Simulation summary

ferroelectric o-phase (Pca21) ZrO2 (001) layer between two grounded Mo (110) contacts, 8 cation planes thick, bcc Mo strained to fit the film, abrupt single-domain model, polarization counted from cubic fluorite, with 1/2 F added for each outermost cation at its top interface by PBEsol with a finer k-mesh on r²SCAN+rVV10 geometries (remark: not checked against measurements) → [E(P↑) − E(P↓)]/A -0.12 J m-2
orthorhombic (Pca2_1) Hf0.5Zr0.5O2(001) ferroelectric capacitor with O-terminated RuO2(100) electrodes at zero bias, 8 cation planes thick, ordered alloy, rutile RuO2 strained to fit the film, abrupt single-domain model, polarization counted from cubic fluorite, with 1/2 O added for each outermost cation at its top interface by PBEsol on r²SCAN+rVV10 geometries (remark: not checked against measurements) → [E(P↑) − E(P↓)]/A -0.71 J m-2
tetragonal (P4mm) PbZr0.5Ti0.5O3(001) sandwiched between short-circuited Au(001) electrodes, 16 cation planes thick, ending in (Zr,Ti)O2 below and PbO above, ordered alloy, fcc Au strained to fit the film, abrupt single-domain model by PBEsol on r²SCAN+rVV10 geometries (remark: not checked against measurements) → [E(P↑) − E(P↓)]/A -0.60 J m-2